Simulation summary

HSE06 hybrid DFT run on GaZnPS [No. 160] finished: calculated min. direct gap = 1.53 eV, calculated SOC-corrected band gap = 1.49 eV
HSEsol run on HfAl2MgN4 [No. 7] finished: calculated min. direct gap = 5.29 eV, ρ_calc = 5.51 g/cm3, energy above the lowest-energy combination of other phases = 128 meV atom⁻¹
HSE06 hybrid DFT run on Cd4Ba9Sb8Te [No. 26] finished: calculated min. direct gap = 0.54 eV
HSE06 hybrid DFT run on LiHg2InTe4 [I-4] finished: calculated min. direct gap = 1.15 eV
HSE06 hybrid DFT run on PdAg2O3 [No. 161] finished: calculated min. direct gap = 1.68 eV
HSE06 hybrid DFT run on CdGeTe2 [No. 62] finished: calculated min. direct gap = 1.93 eV, calculated SOC-corrected band gap = 1.67 eV
HSE06 hybrid DFT run on HgTa2O6 [Pbcn] finished: calculated min. direct gap = 4.56 eV, calculated SOC-corrected band gap = 4.50 eV
HSE06 hybrid DFT run on NiKF5 [No. 14] finished: calculated min. direct gap = 3.42 eV